formula & space group & case & method & result \\
\hline
titanite-type CaGe$_2$O$_5$ & #15 & temp. 600 K & r²SCAN & lattice thermal conductivity κ$_L$ 3.7 W/mK; isotopically pure lattice thermal conductivity 3.7 W/mK; phonon thermal conductivity κ$_{ph}$ in grains of size 100 nm 3.2 W/mK; lattice thermal diffusivity α$_L$ 1.1 mm²/s; C$_V$ 3.31 MJ/(m³ K); heat-capacity-weighted anharmonic phonon linewidth as a percentage of frequency 4.2 \\
trigonal LaPdSbO$_6$ & #163 & electrons in the conduction band & r2SCAN + SOC & Seebeck coefficient S at room temperature and doping concentration 1e+18 cm⁻³ -729 μV/K; Seebeck coefficient S at room temperature and doping concentration 1e+19 cm⁻³ -531 μV/K; Seebeck coefficient S at room temperature and doping concentration 1e+20 cm⁻³ -333 μV/K; Seebeck coefficient S at room temperature and doping concentration 1e+21 cm⁻³ -137 μV/K \\
Co(VO)2(PO4)2·4H2O & P-1 & - & r2SCAN+U & Co root mean square displacement (1D RMSD) at 0 K 0.048 Å; V root mean square displacement (1D RMSD) at 0 K 0.038 Å; H root mean square displacement (1D RMSD) at 0 K 0.140 Å; P root mean square displacement (1D RMSD) at 0 K 0.041 Å; O root mean square displacement (1D RMSD) at 0 K 0.064 Å \\
hexagonal Mn$_5$Ge$_3$ & #193 & - & r²SCAN & vibrational free energy at 50 K 34 meV/atom; vibrational free energy at 100 K 31 meV/atom; vibrational free energy at 200 K 15 meV/atom; vibrational free energy at 298 K -12 meV/atom; vibrational free energy at 600 K -137 meV/atom; vibrational free energy at 1000 K -361 meV/atom \\